Calculated properties

When neutral antisite Mg on the In sublattice (MgIn) (next to 1 Al, 4 In and 7 Mg) in Mg$_5$In$_6$Al (Immm) (36-site supercell, all Δμ = 0 relative to the elemental phases) is calculated with MACE-MPA-0 (machine-learned potential), the formation energy is 0.02 eV.
When the (100) surface of SrCa$_4$Au$_2$ (P2$_1$/m) (thickness t = 7.6 Å) is calculated with LDA (remark: doubtful: it includes the strain energy of another functional's geometry), the surface energy is 0.65 J/m2.
We ran HSE06 on ScIn3Ga2N6 (P3m1) and found that its calculated widest gap near the Fermi level is 1.752 eV and its calculated gap between filled and empty levels is 1.752 eV.
When Ni$_9$Al$_2$Ga (P4/mmm) is calculated with r2SCAN, the magnetic moment is 0.23 μB/atom.
We ran PBEsol on a neutral C monovacancy (VC) in ScCo$_2$NiC (P4/mmm) (30-site supercell) and found that its density of states within about 0.4 eV of the Fermi level is 0.564 states/eV per atom.
We ran LDA on Ta$_2$NiS$_4$ (P$\bar{3}$m1) (remark: doubtful) and found that its volume is 15.6 Å³/atom.
When the (100) surface of K$_2$PdS$_2$ (Immm) (thickness t = 10.8 Å) is calculated with r2SCAN+D3(BJ), the surface energy is 1.10 J/m2.
When the (100) surface of Fe$_2$Pd$_8$Al (C2/m) (thickness t = 19.8 Å) is calculated with LDA, the density of states within about 0.2 eV of the Fermi level is 0.686 states/eV per atom, the spin polarisation near the Fermi level is -54.98 % and the largest spin moment on one atom is 3.440 μB.